DD-RSH-CAM gives Pb_Sb in rhombohedral antimony tritelluride (remark: this method missed its lab check) a highest stable charge of 0.00 e and a lowest stable charge of -1 e.

HSE06 on r²SCAN geometries gives an In atom (bonded to 5 O and 1 H; to 6 O without the defect; 2.12 Å from the defect) at an O vacancy holding one H (charge +1; as H on metal; the missing O was bonded to 4 In; nearest metals In at 2.2 Å, In at 2.3 Å, In at 2.3 Å, In at 2.4 Å and In at 3.6 Å) in In-Ga-O in the amorphous phase (In:Ga at. ratio 3:1) (remark: such values missed their lab check, which had only other elements; a learned potential made the glass; the sign means little, as η is near 1) a quadrupole coupling C_Q of ¹¹⁵In of -258 MHz.